First-principles data

With r²SCAN+rVV10, we obtain for a Ru substitutional in Rh (rhodium metal) (space group Fm3̄m) (1 in 27) a substitution energy of -0.05 eV.